| crystal | symmetry | system | theory | remark | result |
|---|---|---|---|---|---|
| SiO2 on Si(110) | - | Si dangling bond (backed by three Si, a centre of the Pb family) near the interface, 0.8 Å into the Si from interface 2 | HSE06 | one site in one model | total spin magnetization in charge state +1 0.00 μB; nearest-neighbor distance of the Si atom, to Si, charge state +1 2.315 Å; IAO atomic charge of Si for the defect in charge state +1 0.15 e |
| IGZO | P2/m | interstitial N, Ga and Zn ordered in rows, charge +1, spin 1, about Cs symmetry, nucleus: Ga with 5 O at 1.87 to 2.11 Å, 2.59 Å from the atom with the most spin | PBEsol on HSE06 geometries | this charge is never the stable one; the isotropic part lacks core polarization | gallium-69 contact hyperfine constant 28.3 MHz; axial hyperfine coupling constant b of ⁶⁹Ga (with A∥ = a + 2b) 2.64 MHz |